First-principles data

DFT (LDA) gives the (010) surface of PtPdSe4 (space group P21/c) (11.6 Å film) a vacuum work function of 5.23 eV.
SevenNet-l3i5 (machine-learned potential) gives Bi substituting for Sn (site 1 of 3) in SnSiC2 (space group P3m1) (1 in 9) a ΔE<sub>sub</sub> of 1.77 eV.
DFT-PBE predicts that a Sc-on-Ca substitution (Sc<sub>Ca</sub>) (next to 1 Bi, 8 Ca and 4 In) in Ca<sub>4</sub>InBi (space group P4mm) (1 in every 16 substituted) has a lattice parameter a of 4.836 angstrom, a unit cell dimension c of 8.541 angstrom, a mean dopant–neighbour distance over the 13 closest atoms of 3.742 angstrom and a per-atom volume change ΔV/V<sub>0</sub> of -2.608 %.
DFT-r2SCAN predicts that the (11-20) surface of Al2AsSb (space group P3m1) (10.4 Å film) has a valence band maximum below the vacuum level of 5.24 eV.
PBE+D3(BJ) gives t-barium tin tetrafluoride a volume per atom of 17.6 Å^3/atom.
AM05 gives Hf<sub>2</sub>TaNbC<sub>4</sub>(010) surface (space group C2/m) (4.8 Å thick film) a calculated electronic band gap of 0.00 eV.
DFT (LDA) gives AlVC<sub>2</sub>(10-10) surface (space group P6<sub>3</sub>mc) (5.7 Å thick film) (remark: doubtful: it includes the strain energy of another functional's geometry) a surface formation energy of 1.90 J m-2.
DFT-PBEsol gives the (100) surface of In3GaTe4 (space group I-42m) (4.1 Å film) a valence band maximum below the vacuum level of 4.89 eV.